DFT results

Q: What does r²SCAN give for Ti3CoBe8 [R3m, #160]?
A: The principal EFG component Vzz at the Co site is -0.87 ×10²¹ V/m², the ηQ(Co) is 0.00, the absolute value of the nuclear quadrupole coupling constant of cobalt is 8.86 MHz and the highest-frequency Co NQR line is 1.90 MHz.

Task: estimate the r2SCAN+rVV10 result for Y8Sb3Te4S [R-3m, #166].
Answer: per-atom electron population of the occupied Y(4d) states 2.1, normalized first moment of the occupied Y 4d projected density of states about EF -3.27 eV, per-atom electron population of the occupied Sb(5s) states 1.5, normalized first moment of the occupied Sb 5s projected density of states about EF -10.02 eV, per-atom electron population of the occupied Sb(5p) states 3.9 and normalized first moment of the occupied Sb 5p projected density of states about EF -3.08 eV

Task: estimate the r2SCAN + spin-orbit coupling result for LS2 [Ccc2, #37].
Answer: spin-orbit-induced spin splitting in the valence band 4 meV and spin splitting ΔCB 0.00 meV

Q: What does r²SCAN give for Sr5YZn6 [Cmmm, #65]?
A: The elastic tensor component C44 is 22.4 GPa, the elastic tensor component C55 is 23.5 GPa and the elastic tensor component C66 is 15.5 GPa.